DFT results

Within DFT-PBEsol, the (10-10) surface of Al-Cu compound AlCu [R-3m, #166] (6.4 Å film) (remark: doubtful: it includes the strain energy of another functional's geometry) is found to have a surface energy γ of 1.13 J/m^2.
The (10-10) surface of Ga-Sn compound GaSn [P63/mmc, #194] (3.8 Å film) was studied in DFT (LDA) (remark: doubtful: it includes the strain energy of another functional's geometry), where its surface energy γ equals 0.64 J/m^2.
The (100) surface of CaMnZn2 [P4/nmm] (8.1 Å film) was studied in DFT (LDA) (remark: doubtful: it includes the strain energy of another functional's geometry), where its surface energy γ equals 0.29 J/m^2.
The (11-20) surface of La3YO6 (lanthanum yttrium oxide) [P3m1, #156] (3.8 Å film) was studied in SevenNet-0+D3(BJ) (machine-learned potential), where its surface energy γ equals 1.10 J/m^2.
The (1 1 0) surface of Ca3CdO4 (calcium cadmium oxide) [P4/mmm, #123] (11.9 Å film) was studied in SevenNet-l3i5 (machine-learned potential), where its surface energy γ equals 0.60 J/m^2.
Within DFT-PBE, the (1 1 0) In2PAs surface [I-42d, #122] (12.9 Å film) is found to have a surface energy γ of 0.52 J/m^2.
The (110) surface of NbO [Pm-3m] (6.9 Å film) was studied in DFT-PBE (remark: doubtful: it includes the strain energy of another functional's geometry), where its surface energy γ equals 2.50 J/m^2.
The (110) surface of AlSb [F-43m] (10.9 Å film) was studied in PBEsol+D3 (remark: doubtful: it includes the strain energy of another functional's geometry), where its surface energy γ equals 0.75 J/m^2.